DFT results

With r2SCAN meta-GGA, we obtain for monoclinic potassium tetrachromate (Pc, no. 7) a nearest neighbours (Cr–O) of 1.57 Å and a nearest neighbours (K–O) of 2.75 Å.
With r2SCAN meta-GGA, we obtain for monoclinic Pt5TaTi6 (P2/m, no. 10) an energy of formation of -0.81 eV/atom.
With r2SCAN+U, we obtain for Pr3MoO7 (P212121) an electron mass (along b) of 2.7 m_e and an electron mass (along a) of 33 m_e.
Calculations on tetragonal Cu2YbNaF8 (I422, no. 97) with r2SCAN meta-GGA yield a volume of 12.0 Å³/atom.